Within DFT (PBEsol), Ba₄Ti₂PtO₁₀ (Cmce, no. 64) (uniaxially strained by +3% along [010]) (remark: doubtful) is found to have an average electron effective mass of 1.51 m_e.
Within DFT (PBE), W₂Fe₂₁C₆ (Fm3̄m, no. 225) is found to have a largest local magnetic moment (spin contribution) of 2.500 μ_B.
Within PBE+D3(BJ), WMoSe₂Te₂ (P3m1, no. 156) (+2.25% [112̄0]/[0001] shear strain) is found to have a directional harmonic mean hole mass ⟨1/mh*⟩⁻¹ of 1.047 m_e, a total energy per atom referenced to zero strain of 0.936 meV atom⁻¹ and a stress in shear of 0.604 GPa.
HgZn4S3Se2 (R3m) was studied in MACE-MPA-0 (machine-learned potential), where its VRH shear modulus G equals 23.62 GPa, its VRH Young's modulus equals 62.33 GPa, its elastic stiffness constant C11 equals 92.53 GPa, its elastic stiffness constant C12 equals 36.85 GPa, its elastic stiffness constant C13 equals 36.80 GPa and its elastic stiffness constant C33 equals 113.8 GPa.
CdInAlO₄ (Imma, no. 74) (biaxially strained by -1.2% in the (001) plane) was studied in DFT (PBE), where its calculated Eg^dir equals 1.480 eV.
Within HSE06@PBE, LiNO3 (R-3c) is found to have a calculated Eg^dir of 5.524 eV.
Li₅NaCl₆ (C2/m, no. 12) was studied in PET-MAD-S 1.6 (machine-learned potential) (remark: without LO-TO splitting), where its highest phonon wavenumber at q = 0 (without LO–TO splitting) equals 395 cm-1.
An isolated sheet of BiSc₃SeTe₅ was studied in DFT-LDA (remark: doubtful), where its electron affinity χ equals 4.50 eV.
Within PBE+D4, LuIn₃ (Pm3̄m, no. 221) (remark: doubtful) is found to have an average DOS within approximately ±0.2 eV of the Fermi level of 0.411 states/eV per atom.
Sr2GaSbO6 (Fm-3m) (+2% biaxial strain in the (110) plane) was studied in PW91, where its average electron effective mass equals 0.18 m_e.
W₂MoO₉ (P3̄m1, no. 164) was studied in DFT (PBEsol), where its volume per atom equals 13.7 A^3/atom.
Zr₂MoN₃ (P3̄m1, no. 164) (biaxially strained by -2% in the (0001) plane) was studied in DFT (PBEsol), where its unit-cell parameter a equals 3.117 angstrom, its unit cell dimension c equals 7.787 angstrom, its mass density equals 8.120 g/cm^3, its mean nearest-neighbor separation equals 2.207 angstrom, its minimum first-shell coordination distance d_min of Mo equals 2.176 angstrom and its longest Mo–neighbour distance in the first coordination sphere equals 2.176 angstrom.